optB88-vdW on rev-vdW-DF2 geometries gives an ordered monolayer of the thiol C4H10S (R-SH → RS* + ½ H2, R = butyl) on clean Co(0001) (1-molecule cell, 4.76 molecules/nm²) (remark: not checked against measurements; uncertain by about 0.2 μB) a Δμ_spin of the ferromagnetic slab (coated − uncoated) of -0.7 μB per molecule.